Crystal, Space group, Case, Method, Calculated band gap [eV]
CsInTi₂O₆, P4/mmm, on the lattice of CsInHf2O6, r²SCAN, 0.50
Au₈S, Immm, started as Immm, r²SCAN+D3(BJ), 0.00
ordered Si₀.₅Ge₀.₅SSe, -, isolated sheet, PBEsol, 0.00
Co₃Pt₂Ni₃, P4̄m2, -0.8% biaxial strain in the (001) plane, LDA, 0.00
perovskite RbMnF3, Pm-3m, +1% biaxial strain in the (001) plane, PBEsol, 2.57
Mo₃Cr₃Ga₂, R32, -, LDA (VWN), 0.00
ZrVSi2, P21/m, -, PBEsol, 0.00
HfZrN2, C2/m, "+3% uniaxial strain along [100], other dimensions held", PBE, 0.00